Calculated properties

Calculations on holes in the valence band of monoclinic CuCd₂GaS₄ (Cm, monoclinic) with r2SCAN + spin-orbit coupling (remark: The undoped crystal's own electrons and holes change the coefficient by 10 μV/K or more up to 10¹⁸ per cm³ at 300 K, up to 10¹⁹ at 600 K and up to 10²⁰ at 900 K, and the second set's often at heavier doping and lower temperature too. Those values, of which some even have their sign reversed, hang on the gap, and on giving electrons and holes the same relaxation time. r2SCAN usually makes a gap too narrow. HSE06 gives these bands a gap of 1.13 eV) yield a S (300 K, doping 1e+18 cm⁻³) of 557 uV/K, a S (300 K, doping 1e+19 cm⁻³) of 389 uV/K, a S (300 K, doping 1e+20 cm⁻³) of 199 uV/K and a S (300 K, doping 1e+21 cm⁻³) of 58 uV/K.
With HSE06 + spin-orbit coupling, we obtain for mobile electrons in rhombohedral ordered Sr₀.₅Ca₀.₅F₂ (R3̄m, rhombohedral) a S (300 K, doping 1e+18 cm⁻³) of -413 uV/K, a S (300 K, doping 1e+19 cm⁻³) of -221 uV/K and a S (300 K, doping 1e+20 cm⁻³) of -73 uV/K.
With HSE06 + spin-orbit coupling, we obtain for holes in the valence band of orthorhombic Ag₂BiO₃ (Pnn2, orthorhombic) a S (300 K, doping 1e+18 cm⁻³) of 508 uV/K, a S (300 K, doping 1e+19 cm⁻³) of 312 uV/K, a S (300 K, doping 1e+20 cm⁻³) of 136 uV/K and a S (300 K, doping 1e+21 cm⁻³) of 44 uV/K.
Calculations on mobile electrons in monoclinic HfZrTiPd₄As₄ (Pm, monoclinic) with HSE06 + spin-orbit coupling yield a S (300 K, doping 1e+18 cm⁻³) of 3 uV/K, a S (300 K, doping 1e+19 cm⁻³) of 2 uV/K, a S (300 K, doping 1e+20 cm⁻³) of -3 uV/K and a S (300 K, doping 1e+21 cm⁻³) of -27 uV/K.
With r2SCAN + spin-orbit coupling, we obtain for mobile electrons in orthorhombic BaIn₂Se₂S₂ (Cccm, orthorhombic) a S (300 K, doping 1e+18 cm⁻³) of -370 uV/K, a S (300 K, doping 1e+19 cm⁻³) of -200 uV/K, a S (300 K, doping 1e+20 cm⁻³) of -116 uV/K and a S (300 K, doping 1e+21 cm⁻³) of -24 uV/K.
With r2SCAN + spin-orbit coupling, we obtain for holes in the valence band of monoclinic Sr₅Ga₆O₁₄ (P2₁/c, monoclinic) (remark: The holes are so heavy that they may hop rather than move in bands, which the calculation assumes) a S (300 K, doping 1e+18 cm⁻³) of 738 uV/K, a S (300 K, doping 1e+19 cm⁻³) of 540 uV/K, a S (300 K, doping 1e+20 cm⁻³) of 341 uV/K and a S (300 K, doping 1e+21 cm⁻³) of 138 uV/K.
With HSE06 + spin-orbit coupling, we obtain for mobile electrons in monoclinic RbSb₂ (C2/m, monoclinic) a S (300 K, doping 1e+18 cm⁻³) of -444 uV/K, a S (300 K, doping 1e+19 cm⁻³) of -266 uV/K, a S (300 K, doping 1e+20 cm⁻³) of -134 uV/K and a S (300 K, doping 1e+21 cm⁻³) of -48 uV/K.
With HSE06 + spin-orbit coupling, we obtain for holes in BaLu2O4 (Fd-3m) a S (300 K, doping 1e+18 cm⁻³) of 695 uV/K, a S (300 K, doping 1e+19 cm⁻³) of 497 uV/K, a S (300 K, doping 1e+20 cm⁻³) of 301 uV/K and a S (300 K, doping 1e+21 cm⁻³) of 127 uV/K.
With HSE06 + spin-orbit coupling, we obtain for mobile electrons in tetragonal ordered Ba₀.₅Sr₀.₅CuSeF (P4mm, tetragonal) a S (300 K, doping 1e+18 cm⁻³) of -342 uV/K, a S (300 K, doping 1e+19 cm⁻³) of -159 uV/K and a S (300 K, doping 1e+20 cm⁻³) of -74 uV/K.
With r2SCAN + spin-orbit coupling, we obtain for holes in the valence band of monoclinic Sr₂ZnSbP (P2₁/m, monoclinic) (remark: The undoped crystal's own electrons and holes change the coefficient by 10 μV/K or more up to 10¹⁸ per cm³ at 900 K, and the second set's often at heavier doping and lower temperature too. Those values hang on the gap, and on giving electrons and holes the same relaxation time. r2SCAN usually makes a gap too narrow. HSE06 gives these bands a gap of 0.97 eV) a S (300 K, doping 1e+18 cm⁻³) of 356 uV/K, a S (300 K, doping 1e+19 cm⁻³) of 172 uV/K and a S (300 K, doping 1e+20 cm⁻³) of 54 uV/K.
With HSE06 + spin-orbit coupling, we obtain for holes in the valence band of tetragonal MgHfPt₂Sb₂ (I4̄2d, tetragonal) a S (300 K, doping 1e+18 cm⁻³) of 214 uV/K, a S (300 K, doping 1e+19 cm⁻³) of 128 uV/K and a S (300 K, doping 1e+20 cm⁻³) of 66 uV/K.
Calculations on holes in the valence band of tetragonal NH₄AgMoS₄ (I4̄, tetragonal) with HSE06 + spin-orbit coupling yield a S (300 K, doping 1e+18 cm⁻³) of 715 uV/K, a S (300 K, doping 1e+19 cm⁻³) of 517 uV/K, a S (300 K, doping 1e+20 cm⁻³) of 319 uV/K and a S (300 K, doping 1e+21 cm⁻³) of 121 uV/K.
With HSE06 + spin-orbit coupling, we obtain for electrons in zircon-type ScPO4 (I41/amd) a S (300 K, doping 1e+18 cm⁻³) of -802 uV/K, a S (300 K, doping 1e+19 cm⁻³) of -604 uV/K, a S (300 K, doping 1e+20 cm⁻³) of -406 uV/K and a S (300 K, doping 1e+21 cm⁻³) of -207 uV/K.
With r2SCAN + spin-orbit coupling, we obtain for electrons in NaTlO2 (R-3m) (remark: The undoped crystal's own electrons and holes change the coefficient by 10 μV/K or more up to 10¹⁸ per cm³ at 900 K, and the second set's often at heavier doping and lower temperature too. Those values hang on the gap, and on giving electrons and holes the same relaxation time. r2SCAN usually makes a gap too narrow. HSE06 gives these bands a gap of 1.80 eV) a S (300 K, doping 1e+18 cm⁻³) of -323 uV/K, a S (300 K, doping 1e+19 cm⁻³) of -144 uV/K and a S (300 K, doping 1e+20 cm⁻³) of -39 uV/K.
Calculations on holes in the valence band of monoclinic B₄C (Cm, monoclinic) with r2SCAN + spin-orbit coupling yield a S (300 K, doping 1e+18 cm⁻³) of 435 uV/K, a S (300 K, doping 1e+19 cm⁻³) of 242 uV/K, a S (300 K, doping 1e+20 cm⁻³) of 88 uV/K and a S (300 K, doping 1e+21 cm⁻³) of 59 uV/K.
Calculations on holes in the valence band of rhombohedral ordered Mg₀.₅Cd₀.₅O (R3̄m, rhombohedral) with r2SCAN + spin-orbit coupling yield a S (300 K, doping 1e+18 cm⁻³) of 790 uV/K, a S (300 K, doping 1e+19 cm⁻³) of 592 uV/K, a S (300 K, doping 1e+20 cm⁻³) of 394 uV/K and a S (300 K, doping 1e+21 cm⁻³) of 200 uV/K.
With r2SCAN + spin-orbit coupling, we obtain for mobile electrons in orthorhombic Ta₃N₅ (Cmcm, orthorhombic) a S (300 K, doping 1e+18 cm⁻³) of -474 uV/K, a S (300 K, doping 1e+19 cm⁻³) of -280 uV/K, a S (300 K, doping 1e+20 cm⁻³) of -117 uV/K and a S (300 K, doping 1e+21 cm⁻³) of -31 uV/K.
With HSE06 + spin-orbit coupling, we obtain for mobile electrons in trigonal Bi₂Ge₂Se₅ (P3̄m1, trigonal) a S (300 K, doping 1e+18 cm⁻³) of -302 uV/K, a S (300 K, doping 1e+19 cm⁻³) of -140 uV/K and a S (300 K, doping 1e+20 cm⁻³) of -63 uV/K.
Calculations on mobile electrons in orthorhombic Al₂Se₂S (Imm2, orthorhombic) with HSE06 + spin-orbit coupling yield a S (300 K, doping 1e+18 cm⁻³) of -392 uV/K, a S (300 K, doping 1e+19 cm⁻³) of -208 uV/K, a S (300 K, doping 1e+20 cm⁻³) of -97 uV/K and a S (300 K, doping 1e+21 cm⁻³) of -32 uV/K.
Calculations on holes in Ag3Sc3ZrS8 (R-3m) with r2SCAN + spin-orbit coupling yield a S (300 K, doping 1e+18 cm⁻³) of 651 uV/K, a S (300 K, doping 1e+19 cm⁻³) of 453 uV/K, a S (300 K, doping 1e+20 cm⁻³) of 254 uV/K and a S (300 K, doping 1e+21 cm⁻³) of 70 uV/K.
With HSE06 + spin-orbit coupling, we obtain for electrons in Bi2S3 (C2/m) a S (300 K, doping 1e+18 cm⁻³) of -334 uV/K, a S (300 K, doping 1e+19 cm⁻³) of -155 uV/K and a S (300 K, doping 1e+20 cm⁻³) of -51 uV/K.
With HSE06 + spin-orbit coupling, we obtain for mobile electrons in monoclinic BaBOF₃ (P2₁/c, monoclinic) a S (300 K, doping 1e+18 cm⁻³) of -410 uV/K, a S (300 K, doping 1e+19 cm⁻³) of -218 uV/K, a S (300 K, doping 1e+20 cm⁻³) of -74 uV/K and a S (300 K, doping 1e+21 cm⁻³) of -35 uV/K.
Calculations on holes in NaNbO3 (R3c) with HSE06 + spin-orbit coupling yield a S (300 K, doping 1e+18 cm⁻³) of 814 uV/K, a S (300 K, doping 1e+19 cm⁻³) of 615 uV/K, a S (300 K, doping 1e+20 cm⁻³) of 417 uV/K and a S (300 K, doping 1e+21 cm⁻³) of 221 uV/K.
Calculations on electrons in NaSi3BO8 (P-1) with r2SCAN + spin-orbit coupling yield a S (300 K, doping 1e+18 cm⁻³) of -407 uV/K, a S (300 K, doping 1e+19 cm⁻³) of -216 uV/K and a S (300 K, doping 1e+20 cm⁻³) of -70 uV/K.